amorphous SiO₂ with a surface OH density of 4.1 nm⁻², reaction (O)2Ta(NMe2)3* + H2O → (O)2Ta(NMe2)2(OH)* + HNMe2 (co-reactant's ligand exchange; following O-H* + Ta(NMe2)5 → O-Ta(NMe2)4* + HNMe2 and then O-H* + O-Ta(NMe2)4* → (O)2Ta(NMe2)3* + HNMe2; the grafted Ta is bonded to two O of the surface), in-plane supercell area of 1.45 nm² by r²SCAN+rVV10 (remark: one patch of a glass that a learned potential made; charges from the smooth valence density) => Bader charge of the reacting Ta atom at the transition state 2.73 e, Bader charge of the reacting N atom at the transition state -1.26 e, Bader charge of the reacting O atom at the transition state -1.30 e, Bader charge of the reacting H atom at the transition state 0.60 e
amorphous Ta2O5 with 4.7 OH per nm², reaction O-H* + O-Ta(NMe2)4* → (O)2Ta(NMe2)3* + HNMe2 (later ligand exchange; following O-H* + Ta(NMe2)5 → O-Ta(NMe2)4* + HNMe2; the grafted Ta is bonded to one O and one OH of the surface), 1.27 nm² cell by r²SCAN+rVV10 (remark: one patch of a glass that a learned potential made) => Bader charge of the reacting Ta atom at the transition state 2.76 e, Bader charge of the reacting N atom at the transition state -1.22 e
clean Ta(110), reaction ZnEt2 → ZnEt* + Et* (dissociative adsorption), A = 1.23 nm² per surface cell by r²SCAN+rVV10 => Bader charge of the reacting Ta atom at the transition state 0.39 e, Bader charge of the reacting Zn atom at the transition state 0.26 e, Bader charge of the reacting C atom at the transition state -0.46 e